First-principles data

Task: estimate the DFT-r2SCAN result for a neutral missing hafnium atom (next to 6 N) in Hf3CN2 (P-3m1) (supercell of 24 atoms).
Answer: electronic density of states near the Fermi level (within about 0.4 eV) 0.155 states/eV per atom

Task: estimate the PET-MAD-S 1.6 (machine-learned potential) result for GaAlNP(11-20) surface (R3m) (5.2 Å thin film).
Answer: γ_surf 0.8 J m-2

Task: estimate the BLYP result for bismuth on the sulfur site in NaCl-type CaS (6.25% Bi doping).
Answer: total spin moment per cell 1 μ_B and maximum local spin moment 0.292 μ_B

Task: estimate the PET-MAD-S 1.6 (machine-learned potential) result for Cd2HgSTe2(010) surface (Imm2) (6.7 Å thin film).
Answer: γ_surf 0.3 J m-2

Q: What does WC give for Be3ZnS2Se2 (R3m)?
A: The directionally averaged hole effective mass (harmonic mean) is 0.432 mₑ.

Q: What does DFT-PBE give for the (001) surface of HfZr2N3 (Immm) (19.4 Å film)?
A: The γ_surf is 2.5 J m-2.

Task: estimate the DFT-PBE result for Ag(110) surface (Fm-3m) (17.6 Å thin film).
Answer: work function 4.2 eV
Experiment gives it a work function of 4.52 eV (single crystal, (110) face, photoelectric).

Q: What does DFT (LDA) give for LaAlGe (I41md) (remark: doubtful: it includes the strain energy of another functional's geometry)?
A: The formation energy from the elements is -0.7 eV/atom.

Task: estimate the PET-OMat-S (machine-learned potential) result for a neutral H interstitial in B20 CoSi (P213) (32-atom cell, Si-rich).
Answer: defect formation energy 1.0 eV

Task: estimate the DFT-PBEsol result for RbCdScN2 (P-4m2).
Answer: theoretical widest band gap in the vicinity of the Fermi level 0.508 eV and theoretical HOMO-LUMO gap 0.508 eV

Task: estimate the DFT-PBEsol result for NbC(110) surface (F-43m) (5.1 Å thin film).
Answer: work function 4.0 eV
In experiments on NbC (Fm-3m), the work function is 4.02 eV (298 K).

Q: What does DFT-PBE give for Sr2ZrTiO6(100) surface (I4/m) (5.7 Å thin film)?
A: The valence band maximum below the vacuum level is 5.4 eV.

Task: estimate the EAM (force field) result for Cu6PtNi (P-6m2).
Answer: elastic tensor component C44 42.47 GPa, highest Γ-point phonon frequency of the simulation cell 281.5 cm^-1, ν (Hill average) 0.324, longitudinal sound velocity v_l (polycrystalline) 4.402 km/s, v_t (polycrystal) 2.244 km/s and Debye temperature derived from elastic moduli 330.2 K

Task: estimate the PBE0@PBE result for a neutral Zr-on-I antisite in a sheet of ZrPI (36-atom cell) (remark: doubtful).
Answer: conduction band minimum below the vacuum level 4.1 eV

Q: What does PET-OMat-S (machine-learned potential) give for a neutral nickel-on-palladium antisite (site 3 of 3) in Rb4Pd3Ni3S8 (C2) (relative to the pure elements, supercell of 36 atoms)?
A: The defect formation energy is 0.0 eV.

Task: estimate the DFT-HSE06 result for W2MoCrN4 (Cm).
Answer: maximum local spin moment 2.513 μ_B

Q: What does PBE+D3(BJ) give for a sheet of MgSnO2I2 (Pmm2) (2 layers)?
A: The electronic density of states near the Fermi level (within about 0.2 eV) is 0.298 states/eV per atom.

Task: estimate the HSE06@PBE result for a neutral P-on-As antisite (site 3 of 3) in Ca2Be4As3P (P1) (50-atom cell).
Answer: theoretical widest band gap in the vicinity of the Fermi level 1.452 eV and theoretical HOMO-LUMO gap 1.452 eV

Q: What does DFT-PBEsol give for orthorhombic LaTaO4(010) surface (7.3 Å thin film)?
A: The mean distance to the closest neighbouring atom is 2.018 Å, the height difference between the highest and lowest nuclei in the film is 5.650 Å and the shortest interatomic distance d_min is 1.872 Å.

Task: estimate the DFT-PBEsol result for a neutral carbon interstitial defect in Ca4In2N (I41/amd) (supercell of 28 atoms).
Answer: electronic density of states near the Fermi level (within about 0.4 eV) 0.374 states/eV per atom

Q: What does DFT-PBE give for HfGeTe4(110) surface (Cmc21) (11.5 Å thin film)?
A: The valence band maximum below the vacuum level is 4.8 eV.

Task: estimate the DFT-r2SCAN result for AgAlW2O8 (P2/c).
Answer: mass per unit volume 7.572 g/cm^3, mean distance to the closest neighbouring atom 1.870 Å, unit-cell edge length a 10.00 Å, cell parameter along the b axis 5.654 Å, cell parameter along the c axis 4.892 Å and angle β between the conventional lattice vectors a and c 90.14 degrees

Q: What does DFT-PBE give for ilmenite-type NaNbO3(10-11) surface (4.5 Å thin film)?
A: The conduction band minimum below the vacuum level is 2.6 eV.

Q: What does DFT-PBE give for delta-WN(11-20) surface (P-6m2) (7.2 Å thin film)?
A: The work function is 4.5 eV.
In experiments on WN (phase not stated), the work function is 5 eV.